First-principles data

Compound & Space group & System & Functional & Remark & Result \\
\hline
RhPt2Si & C2/m & - & DFT (PBEsol) & - & lowest optical phonon at the zone centre (negative if imaginary) 61.50 cm⁻¹; electron-phonon coupling constant λ 0.363; electrons' mean free path at 300 K 3.872 nm \\
AuInI4 & I-4 & - & PBEsol+D3 & - & lowest optical phonon at the zone centre (negative if imaginary) 27.73 cm⁻¹ \\
Zr4InSiN2 & P-6m2 & - & DFT (PBEsol) & - & bulk modulus 158 GPa \\
CdHgZn2Te4 & Cm & - & DFT (LDA) & - & calculated smallest direct gap 0.505 eV \\
Pt4Rh6LiAu & I4/mmm & - & MACE-MPA-0 (machine-learned potential) & - & volume 14.9 Å³ per atom \\
GaAl4Sb5 & I-4m2 & - & DFT (PBEsol) & - & bulk modulus 53 GPa \\
MgHfIrTl & F-43m & - & DFT (r2SCAN) & doubtful & mean electronic relative permittivity 20.04; long-wavelength refractive index (mean over directions) 4.476 \\
SrMg2P2 & P-3m1 & uniaxial strain ε = +0.8% along [0001] & hybrid DFT (HSE06) & - & calculated smallest direct gap 2.962 eV \\
Ti2Mo2N3 & C2/m & - & DFT (r2SCAN) & - & volume 10.8 Å³ per atom \\
Y5InN6 & P2/m & +2.4% (010) biaxial strain, out-of-plane dimension fixed & DFT (PBEsol) & - & energy relative to the unstrained cell 19.56 meV/atom; mean in-plane stress, positive in tension 8.811 GPa \\
TaCoSn & F-43m & on the lattice of VCoSn & DFT (PBEsol) & without LO-TO splitting & top optical phonon 304 cm⁻¹ \\
BaAl2Te2Se2 & Pnc2 & - & r2SCAN+D4 & - & mean electronic relative permittivity 5.297; long-wavelength refractive index (mean over directions) 2.301 \\